First-principles data

| Crystal | Case | Method | Remark | E(-1/-3) − EV, with EV of amorphous HfO2 [eV] |
|---|---|---|---|---|
| Ti on Hf's site near the interface of amorphous HfO2 on amorphous SiO2 | 0.4 Å into the amorphous HfO2 from interface 2, at a site bonded to 7 O | TASK | one site in one model; includes a wider rearrangement of the stack; not converged with the cell's size; the same calculation in HSE06 missed its lab check | 4.18 |